First-principles data

According to MS1, Pb₃HgS₄ in P4̄3m (remark: doubtful: the cell and its end members may not have kept one structure) has an energy of mixing from HgS and PbS in the F-43m structure of 27.13 meV/atom.
At the HSE level, PbHgS₂ in P4̄m2 (remark: doubtful: the cell and its end members may not have kept one structure) shows an energy of mixing from HgS and PbS in the F-43m structure of 34.55 meV/atom.